crystal, symmetry, case, method, result
o-CsCu5S3, -, -, DFT-r2SCAN, ion-clamped dielectric constant (r²SCAN) 8.01
CuNbO3, C2/m, "(001) surface plane, slab: large", the study of adsorption in HSE06+D4 (starting from r2SCAN's structures), adsorption energy ΔE_H calculated with HSE06+D4 -0.08 eV
AlO6TeY, P-31c, -, "a learned potential, on slabs that it relaxed and DFT didn't", "Wulff-averaged surface energy from slabs optimized by a machine learning interatomic potential without DFT relaxation 1.55 J m-2; Wulff area fraction of the main facet family from slabs relaxed with a machine-learning potential but not with DFT 62 %; equilibrium crystal shape (ECS) flatness (slabs relaxed by ML potential, not DFT) 1.01; equilibrium crystal shape (ECS) elongation from MLFF-relaxed slabs without DFT relaxation 1; Wulff particle sphericity Ψ (surface slabs relaxed by a machine-learning force field, not DFT) 0.937"
As2CaMg2, P-3m1, -, r2SCAN+rVV10, magnetic moment 0.00 μB per atom
GePdY, Imm2, (031) surface plane, RPBE, adsorption energy of intact O2 (RPBE) -3.44 eV
Co2Ga3, P-3m1, (02-21) surface plane, DFT-r2SCAN, specific surface energy 1.49 J m-2
ZrCu2P2, P-3m1, (10-12) surface, DFT-r2SCAN, specific surface energy 0.89 J m-2
AgAlTe4Zn2, I-42m, "(110) surface plane, against: ZnTe", r2SCAN+rVV10, ionisation energy I at the semilocal level 5.39 eV; electron affinity (semilocal DFT) 3.78 eV
CuInLa, P-62m, (20-21) surface plane, DFT-r2SCAN, specific surface energy 1.03 J m-2
AsBiIn2, P-4m2, -, r2SCAN+rVV10, Wulff shape elongation 1.01; equilibrium crystal shape (ECS) flatness 1; largest {hkl} Wulff area fraction 63 %; weighted surface energy of the Wulff shape 0.50 J m-2; ΔEf (5 nm particle) -0.024 eV per atom; equilibrium morphology sphericity 0.93
Co5Al3, Cmmm, -, DFT-r2SCAN, compression modulus 190 GPa
Ca2Pt2Sb, C2/c, -, DFT-r2SCAN, formation enthalpy -1.07 eV per atom
AsGe3LiTe5, Cm, -, DFT-HSE06, calculated min. direct gap 0.60 eV; calculated band gap with SOC 0.29 eV
Te2Y3, Pnma, -, r2SCAN+rVV10, G 40 GPa; Young's modulus of elasticity 100 GPa
Cu2HgSe4Si, Pmn21, -, DFT-HSE06, formation enthalpy -0.42 eV per atom
BiCuP2S6, R-3, -, DD-r2SCANH with spin-orbit coupling, calculated band-gap energy 2.31 eV
AgAlSc4Si4, P4/m, (310) surface plane, DFT-r2SCAN, E_vac − EF 3.92 eV
W5MnB18, P3m1, -, DFT-r2SCAN, cell volume per atom 9.0 Å3/atom
Al5ScTi2, I4/mmm, P in an interstitial position (P_i), DFT-r2SCAN, lattice volume expansion due to a single phosphorus interstitial 16.6 Å^3; change in total magnetic moment of the cell on adding one P atom 1.89 Bohr magnetons
ZnV2O6, P-1, -, r2SCAN+U, Wulff shape elongation 1.142; equilibrium crystal shape (ECS) flatness 1.44; largest {hkl} Wulff area fraction 23 %; weighted surface energy of the Wulff shape 0.56 J m-2; ΔEf (5 nm particle) -2.147 eV per atom; equilibrium morphology sphericity 0.90
skippenite (Bi2Se2Te), R-3m, -, rev-vdW-DF2, magnetic moment 0.00 μB per atom
Pr5Eu, Cmmm, (131) surface, DFT-r2SCAN, specific surface energy 0.74 J m-2
Ni2Zn11, I-43m, -, DFT-r2SCAN, crystal density 8.11 g/cm³; formation energy with respect to competing phases -15 meV atom⁻¹; energy of cohesion 2.13 eV per atom; DOS at EF 0.13 per eV per atom
BeCdGe2P4, I-4, -, r2SCANh, calculated band-gap energy 1.77 eV